PET-OMat-S (machine-learned potential) run on CNa6Te in P-6m2, #187 finished: energy of formation = 0.2 eV per atom
PET-OMat-S (machine-learned potential) run on Ta2VN3 in P-6 finished: energy of formation = -1.1 eV per atom
WC run on barium aluminum tantalate in Fm-3m, #225 (remark: doubtful: it includes the strain energy of another functional's geometry) finished: energy of formation = -3.1 eV per atom
PET-OMat-S (machine-learned potential) run on GeMgSSe in R3m, #160 finished: energy of formation = -0.7 eV per atom
DFT (r2SCAN) run on RbYTe2 in P63/mmc finished: energy of formation = -1.7 eV per atom
DFT (r2SCAN) run on Fe2O6PbSn in P4/mmm, #123 finished: energy of formation = -1.3 eV per atom
DFT (PBE) run on θ-tantalum nitride (remark: doubtful: it includes the strain energy of another functional's geometry) finished: energy of formation = -1.2 eV per atom [observed: TaN (phase not stated): formation enthalpy = -58.2 kcal/mol (298 K)]
DFT-LDA run on CNTi2 in P4/mmm, #123 finished: energy of formation = -1.6 eV per atom
PET-OMat-S (machine-learned potential) run on Zn4CBr4 in I4/mmm finished: energy of formation = 0.0 eV per atom
SCAN run on AlCo4InRu2 in R-3m, #166 (remark: doubtful: it includes the strain energy of another functional's geometry) finished: energy of formation = -0.1 eV per atom
rVV10 run on ZrPtSi in F-43m finished: energy of formation = -0.9 eV per atom
DFT (PBE) run on C2MoReSe2 in P2/m, #10 (remark: doubtful: it includes the strain energy of another functional's geometry) finished: energy of formation = 0.7 eV per atom